DFT results

When Ga(NMe2)3 adsorbed on hydroxylated wurtzite ZnO(0001), with 5.6 bridging OH per nm² (molecular adsorption, coverage 0.92 nm⁻²) is calculated with RPBE-D3//r2SCAN+rVV10 (remark: not checked against measurements; the slab has an unscreened polarization field; counts from the monomer, though the vapour can be largely dimers; a bond of the surface opens), the adsorption energy E_ads (negative = exothermic) is -3.53 eV.
We ran rev-vdW-DF2//r2SCAN+rVV10 on the reaction SiH4(g) + H* → SiH3* + H2(g) (exchange with a surface group; the molecule's Si atom gives one of its own H atoms to the leaving group, and takes the surface's) at a surface Si atom on hydrogen-passivated silicon (001) surface with 2×1 periodicity (in-plane supercell area 2.36 nm²) (remark: not checked against measurements) and found that its barrier height referenced to the adsorbed state is 2.29 eV, its relative energy of the transition state (zero = separated reactants) is 2.09 eV, its ΔE‡_rev (adsorbed products) is 2.33 eV and its overall reaction barrier, maximum energy rise from any state to a subsequent state, including product desorption is 2.29 eV.